Simulation summary

| Formula | System | Theory | Remark | Isotope shift of the harmonic wavenumber (D in place of the defect's H) [cm-1] | Harmonic H/D wavenumber ratio (D in place of the defect's H) | Isotope shift of the harmonic wavenumber (³⁰Si in place of ²⁸Si at a Si 1.49 Å from the defect's H) [cm-1] |
|---|---|---|---|---|---|---|
| diamond cubic Si | defect pair of Zn at a substitutional site and an interstitial H atom (Zn_{Si}–H_{i}), charge 0, C1 but nearly Cs symmetry, local vibrational mode: the highest of 2, mainly a stretch of Si-H | r2SCAN | a nearby empty level may soften the modes too much; rough, as the stretch pulls hard on its neighbours | -651.6 | 1.399 | -1.6 |